## Cd2Ni3Co3N2 (P4mm)
DFT-r2SCAN results
average DOS within approximately ±0.2 eV of the Fermi level: 0.452 states/eV per atom
electron spin polarization in an energy window around E_F: -27.68 %
largest atomic spin magnetic moment: 1.300 μ_B